Computed values

magnesium oxide (No. 225), Zn_i center, neutral charge state by PBEsol => smallest eigenvalue of the on-site force-constant matrix of Zn 11.1 eV/Å², middle eigenvalue of the on-site force-constant matrix of Zn 11.1 eV/Å², on-site spring constant k_max of zinc in the direction of greatest stiffness 22.4 eV/Å²
4H-silicon carbide, Zn_i center, 4H phase, charge q = 0 by HSE06 (remark: from a small supercell, whose images affect the defect strongly) => smallest eigenvalue of the on-site force-constant matrix of Zn 5.2 eV/Å², middle eigenvalue of the on-site force-constant matrix of Zn 14.8 eV/Å², on-site spring constant k_max of zinc in the direction of greatest stiffness 36.9 eV/Å²